First-principles data

RPA gives orthorhombic MgB4 (Pnma, No. 62) (r2SCAN-optimized structure) a cohesion energy of 4.91 eV per atom.

r²SCAN predicts that hexagonal BiTeCl (P6_3mc, No. 186) has a cohesion energy of 2.65 eV per atom.

r²SCAN gives Heusler Ni2NbGa (Fm-3m) a cohesion energy of 4.98 eV per atom.

r2SCAN+rVV10 predicts that CaTa4O11 (P6322) has a cohesion energy of 7.44 eV per atom.

r2SCAN+rVV10 predicts that pyrite-type SiP2 has a cohesion energy of 4.14 eV per atom.

r2SCAN+rVV10 predicts that monoclinic K2EuSiSe5 (P2_1/c, No. 14) has a cohesion energy of 3.79 eV per atom.

r2SCAN+rVV10 predicts that trigonal Bi4GeTe7 (P-3m1, No. 164) has a cohesion energy of 2.87 eV per atom.

r2SCAN+rVV10 predicts that monoclinic Zn2MoO4(TeO3) (P2_1, No. 4) has a cohesion energy of 4.61 eV per atom.

r2SCAN+rVV10 predicts that chalcopyrite AgAlTe2 has a cohesion energy of 3.38 eV per atom.

RPA gives orthorhombic CrB (r2SCAN-optimized structure) a cohesion energy of 5.09 eV per atom.

RPA predicts that D022 TiAl3 (r2SCAN-optimized structure) has a cohesion energy of 3.97 eV per atom.

r2SCAN+rVV10 gives tetragonal Cd3As2 (I4_1/acd, No. 142) a cohesion energy of 2.17 eV per atom.

r²SCAN predicts that hexagonal IrSi3 (P6_3mc, No. 186) has a cohesion energy of 5.18 eV per atom.

r²SCAN predicts that cubic EuB6 (Pm-3m, No. 221) has a cohesion energy of 6.16 eV per atom.

r²SCAN predicts that orthorhombic perovskite ScAlO3 has a cohesion energy of 6.80 eV per atom.

r²SCAN predicts that tetragonal Na2Ti2As2O (I4/mmm, No. 139) has a cohesion energy of 4.31 eV per atom.

r²SCAN predicts that LuNiC2 (Amm2) has a cohesion energy of 6.45 eV per atom.

r²SCAN predicts that cubic LaIn3 (Pm-3m, No. 221) has a cohesion energy of 3.37 eV per atom.

r2SCAN+rVV10 predicts that monoclinic Ba2B6O9(OH)4 (P2_1, No. 4) has a cohesion energy of 6.02 eV per atom.

r²SCAN predicts that LBO (LiB3O5) (Pna21) has a cohesion energy of 6.40 eV per atom.

r²SCAN gives orthorhombic NaMnF3 (Pnma, No. 62) a cohesion energy of 4.32 eV per atom.

r2SCAN+rVV10 gives tetragonal Li2B4O7 (I4_1cd, No. 110) a cohesion energy of 6.34 eV per atom.

r2SCAN+rVV10 gives Gd(NO3)(OH)2 (P21) a cohesion energy of 4.77 eV per atom.

r2SCAN+rVV10 gives paraelectric SbSI a cohesion energy of 2.82 eV per atom.